First-principles data

Within r²SCAN, a (101)-oriented ordered Ba0.25Sr0.75TiO3 surface (P4/mmm) (half a plane of SrO termination above TiO2, SrO, TiO2 and BaO) is found to have a surface energy of 1.20 J/m².

Be on B's site in SrB2S4 (P21/c) (site 4e at 0.47 0.58 0.57) was studied in r2SCAN with HSE06 band edges (remark: further charges may be stable), where its transition level above valence band (0/-1) equals 0.69 eV and its transition level below conduction band (0/-1) equals 3.14 eV.

Within r²SCAN, a (011)-oriented Sc3Mg4Al surface (Immm) (half a plane of Sc termination above Mg, Mg, Sc and Al) is found to have a surface energy of 1.14 J/m².

Within r²SCAN, a neutral Vac(Cu) center in Sc4PtCu2Al (R-3m) (Cu-rich) is found to have a unrelaxed formation energy of 1.14 eV and a change of net moment of 0.0 μB.

Within r²SCAN, the B(Ga)–Ga(As) pair in ZB gallium monoarsenide (remark: B_Ga–Ga_As can rearrange into a lower defect; at or just beyond a band edge in HSE06) is found to have a transition level above valence band (+2/+1) of -0.24 eV.

A neutral P vacancy in MnNiP (P-62m) (site 1a at 0 0 0, P-rich) was studied in r²SCAN, where its formation energy equals 1.88 eV.

A neutral La vacancy in A-site-ordered perovskite BaLaCo2O6 (P4/mmm) (La-rich) was studied in r2SCAN+U, where its formation energy equals 12.86 eV.

The (101) surface of Si2BP (I-42d) (ending in half a plane of Si over P, from the bulk band edges) was studied in r²SCAN, where its electron affinity equals 4.64 eV.

A Co(Zr) center in Zr2ON2 (P1) (site 1a at 0.53 0.27 0.33) was studied in r2SCAN with HSE06 band edges, where its transition level above valence band (+2/+1) equals 0.40 eV, its transition level below conduction band (+2/+1) equals 2.25 eV, its transition level above valence band (+1/0) equals 0.80 eV, its transition level below conduction band (+1/0) equals 1.85 eV, its transition level above valence band (0/-1) equals 0.98 eV and its transition level below conduction band (0/-1) equals 1.67 eV.

A Bi(i) center in BiSb3Te6 (Cm) (in the growth that favours it most) was studied in r2SCAN+rVV10 with HSE06 band edges (remark: further charges may be stable), where its formation energy with Fermi level in mid gap equals 1.93 eV.

Within r2SCAN with HSE06 band edges, a N(i) center in Al17O21N3 (P1) (in the growth that favours it most) (remark: further charges may be stable) is found to have a formation energy with Fermi level in mid gap of 5.82 eV.

A N(O) center in Na2UO2(P2O7) (Pna2_1) (site 4a at 0.04 0.53 0.78) was studied in r2SCAN with HSE06 band edges, where its transition level above valence band (+1/0) equals 0.29 eV, its transition level below conduction band (+1/0) equals 4.02 eV, its transition level above valence band (0/-1) equals 2.09 eV and its transition level below conduction band (0/-1) equals 2.22 eV.

Within DD-RSH-CAM, a Vac(Li) center in Cs2LiScCl6 (R-3m) (remark: further charges may be stable) is found to have a transition level above valence band (+1/-1) of 1.72 eV and a transition level below conduction band (+1/-1) of 6.05 eV.

Electron self-trapping in CuInW2O8 (C2/c) was studied in r²SCAN (remark: no self-trapped carrier was found), where its trapping energy equals 0.00 eV.

Within r2SCAN with HSE06 band edges, a Vac(F) center in rutile magnesium difluoride (in the growth that favours it most) is found to have a formation energy with Fermi level in mid gap of -0.69 eV.

A Vac(Zn) center in wurtzite-kesterite CZSiS was studied in r2SCAN with HSE06 band edges (remark: further charges may be stable), where its unpaired electrons (charge -1) equals 1 and its unpaired electrons (charge -2) equals 0.00.